{"compound": "monoclinic PtZrSi₃", "space_group": "P2/m", "method": "DFT-PBEsol", "lowest optical phonon at the zone centre (negative if imaginary) [cm⁻¹]": 51.17}